crystal & space group & case & functional & calculated band gap E$_{g}$ [eV] \\
\hline
Ba$_{4}$SbTe$_{2}$F & #139 & - & DFT (PBEsol) & 0.29 \\
Al$_{3}$Zn$_{3}$Mn$_{2}$ & #47 & - & AM05 & 0.00 \\
SnHgK$_{2}$S$_{4}$ & #5 & - & DFT (PBEsol) & 1.67 \\
SnCa$_{3}$F$_{2}$ & #63 & at 1 GPa & AM05 & 0.98 \\
Pb5SO8 & P21/c & -2% biaxial strain in the (001) plane & HSEsol+SOC & 3.10 \\
SnCd$_{2}$MgO$_{4}$ & #44 & at 10 GPa & DFT (PBEsol) & 0.00 \\
FeSrN$_{2}$ & #64 & +0.75% biaxial strain in the (100) plane & DFT (PBEsol) & 0.00 \\
Ir$_{2}$CrHf & #10 & - & LDA (VWN) & 0.00 \\